## fcc aluminum(100)/cubic cobalt aluminate (100), lattice match 2
r2SCAN+rVV10 results
remark: this method failed a lab check: work of separation
work of separation: 2.13 J/m²